First-principles data

Formula & Symmetry & System & Functional & Remark & Result \\
\hline
Zn$_3$Hf$_2$Mg & P4/mmm & (101) surface, outermost layer Mg (out of MgZn), subsurface HfZn and, on the other side, outermost layer Zn (out of MgZn), subsurface HfZn & DFT-r2SCAN & - & mean surface energy 1.72 J/m²; mean tensile surface stress averaged over directions 1.6 N/m \\
BeZn$_2$O$_3$ & Imm2 & $\mathrm{V_{O}}$ defect, 2b site (0, 0.5, 0.3) & r2SCAN with HSE06 band edges & further charges may be stable & emission width at 300 K (hole capture at charge +1) 0.67 eV \\
BaV6O11 & P63/mmc & - & DFT-r2SCAN & - & nearest neighbours (V–O) 1.84 Å; nearest neighbours (Ba–O) 2.79 Å \\
In$_2$NiY$_6$ & P-62m & (0001) surface, outermost layer Y$_3$In$_2$, subsurface Y$_3$Ni & DFT-r2SCAN & - & work function 3.12 eV \\
HfSiO$_4$ & I4$_1$/amd & ($\mathrm{P_{Si}}$ + $\mathrm{B_{Si}}$) complex & DFT-HSE06 & - & binding energy (positive if they attract) (Fermi level at the valence band's top) -0.23 eV; binding energy (positive if they attract) (Fermi level at mid-gap) 0.27 eV; binding energy (positive if they attract) (between neutral defects) 5.79 eV \\
TiZrPb$_2$O$_6$ & R3m & $\mathrm{F_{O}}$ defect, Wyckoff site 9b, x = 0.17, y = 0.83, z = 0.29, growth conditions minimizing the defect formation energy & r2SCAN with HSE06 band edges & further charges may be stable & formation energy with Fermi level at valence band top (charge +1) -2.00 eV; formation energy with Fermi level at valence band top (charge 0) 1.26 eV \\
TaCuS$_3$ & Pnma & (102) surface, outermost layer Cu, subsurface S, S, S, Ta, Ta, S and Cu & DFT-r2SCAN & - & surface energy 0.29 J/m2 \\
m-HfO$_2$ & - & ($\mathrm{Sr_{Hf}}$ + $\mathrm{Mg_{Hf}}$) complex & DFT-HSE06 & Mg_Hf–Sr_Hf(-4) may not be converged; shallow levels aren't counted & lowest stable charge -4 e \\